Calculated properties

[r2SCAN] hexagonal YScAl(11-24) [P6_3/mmc]: electron work function = 3.41 eV
[an optimally tuned hybrid with spin-orbit coupling] tetragonal LiYF4 [I4_1/a]: theoretical bandgap = 13.44 eV [measured: band gap 10.3 eV (scheelite, single crystal)]
[r2SCAN] cubic Mn3SnC [Pm-3m]: net magnetic moment μ = 0.00 μB per atom [measured: saturation moment per atom 0.42 μB (perovskite, ferromagnetic, per Mn atom)]
[r2SCAN+rVV10] tetragonal Ba3SrTi4O12 [I4mm] (remark: or more): highest hole effective mass in any crystal direction = 50 m_e